hydroxyl-terminated wurtzite ZnO(0001) with bridging OH at a surface density of 5.6 nm⁻², surface Zn atom (bonded to 4 O; 1.3 Å below the adsorbate-free surface's top heavy atom; one of 2 alike) beside intact adsorbed H2O2, at a coverage of 0.92/nm² by r2SCAN on r2SCAN+rVV10 geometries (remark: the slab has an unscreened polarization field; at best metastable, as a reacted form is lower; a bond of the surface opens) => Bader charge on Zn in the ground state 1.29 e, Bader atomic charge q(Zn) in the core-hole final state, hole charge counted 1.85 e, initial-state ΔBE(Zn 2p3/2) range across like atoms (max − min) 0.07 eV
Ta_S in free-standing monolayer 2H-WS2 by rev-vdW-DF2 (remark: not checked against measurements) => E^f[X⁰] with bcc Ta and α-S as reference states 5.33 eV
α-Al2O3, (Zr_Al + Si_Al) complex, charge -1, spin 1/2, about C1 symmetry, nucleus: O with 1 Si at 1.75 Å and 3 Al at 1.87 to 2.13 Å, 3.58 Å from the atom with the most spin by hybrid DFT (HSE06) (remark: this charge is never the stable one) => smallest-magnitude principal value of the ¹⁷O hyperfine tensor -7.92 MHz, principal component of A(¹⁷O) with the second-largest magnitude -8.25 MHz, ¹⁷O principal hyperfine coupling constant (largest in magnitude) -11.1 MHz, core-polarisation term of the isotropic ¹⁷O HFCC 0.34 MHz
α-cristobalite SiO2(101) with a single-silanol density of 4.9 nm⁻², band of the antisymmetric Si-O stretch of O bonded to two Si (one mode per cell) at the reacting site after the step O-SiMe3* + Si2Cl6 → O-Si(SiCl3)Cl2* + SiMe3Cl (earlier: SiMe3(NMe2) binds at O-H and loses NMe2 as HNMe2; SiCl3 = trichlorosilyl), simulation cell of 1.6 nm² by DFT (PBEsol) (remark: the product may have lower forms) => mean length of the bonds involved in the stretch 1.626 angstrom